DFT results

formula, system, theory, remark, ¹⁷O quadrupolar coupling constant C_Q [MHz]
amorphous InGaZnO4 generated with a cooling rate of 3 K/ps, "O atom (bonded to 2 In and 1 Ga; 3.57 Å from the defect) at an O vacancy holding two H (charge +2; as one H on metal and a hydroxyl; the missing O was bonded to 2 In and 1 Ga; nearest metals Ga at 1.9 Å, In at 2.0 Å, In at 2.3 Å, Ga at 3.3 Å and Zn at 3.6 Å)", HSE06 on r2SCAN geometries, such values missed their lab check; a learned potential made the glass, 4.11